Computed values

Compound  Functional  Remark  Result
the gas-phase reaction Ga(NEt2)3 → Ga(NEt2)2 + NEt2  ωB97M-V//PBE0-D3(BJ)  not checked against measurements  bond dissociation enthalpy at 298 K 309.0 kJ/mol; Gibbs energy of reaction at 298 K and 1 bar 246 kJ/mol; Gibbs energy of reaction at 500 K and 1 bar 203 kJ/mol; Gibbs energy of reaction at 700 K and 1 bar 160 kJ/mol
the gas-phase reaction InH2(NH2) → InH2 + NH2  ωB97M(2)//PBE0-D3(BJ)  not checked against measurements  bond dissociation enthalpy at 298 K 331.4 kJ/mol
gas-phase reaction ZnCl2(NMe3) → ZnCl2 + NMe3  PBE0-D3(BJ)  not checked against measurements  bond dissociation enthalpy at 298 K 99.0 kJ/mol; reaction entropy at 298 K and 1 bar 134 J/(mol K)
gas-phase reaction SiH3(nBu) → SiH3 + nBu  ωB97M(2)//PBE0-D3(BJ)  -  bond dissociation enthalpy at 298 K 362.1 kJ/mol